Task: estimate the Boltzmann transport with scattering in proportion to the density of states (r2SCAN's bands fitted to HSE06's, with spin-orbit coupling) result for Cu2CdSiS4 (space group No. 7).
Answer: Seebeck coefficient α with DOS-proportional scattering at a p-type doping level of 10²¹ cm⁻³ and 600 K 66 μV/K